First-principles data

crystal & case & method & remark & reaction energy of the ligand's uptake [eV] \\
\hline
α-AlF$_3$(01$\bar{1}$2) at the hexacoordinated surface site & reaction Al(C2H5)* + F* + Zn(C2H5)2(g) → Al(C2H5)2* + ZnF(C2H5)(g) at a top Al atom (originally bonded to 6 F), simulation cell with a 1.92 nm² cross-section parallel to the surface & HSE06-D3(BJ)//r2SCAN+rVV10 & not checked against measurements; a state may be metastable & 2.06 \\
fluorinated monoclinic ZrO2(-111), with 18.0 F per nm² & reaction Zr(OiPr)* + F* + iPrOH(g) → Zr(OiPr)2* + HF(g) at a top Zr atom (originally bonded to 6 F; already out on the surface, 6.4 Å from its lattice site), in a rebuilt form of the surface, 1.33 nm² cell & ωB97M-V//r2SCAN+rVV10 & not checked against measurements; includes a rearrangement of the surface; the last uptake includes an O atom's return to its site; the surface has many rebuilt forms, and lower ones may exist; the surface is metastable, as it has a lower form & -0.17 \\
anatase TiO$_2$(101) after fluorination to 10.3 F nm⁻² & reaction TiH* + F* + H2(g) → TiH2* + HF(g) at a top Ti atom (originally bonded to 4 O and 2 F), simulation cell with a 1.16 nm² cross-section parallel to the surface & rev-vdW-DF2//r2SCAN+rVV10 & not checked against measurements; a state may be metastable & 1.64 \\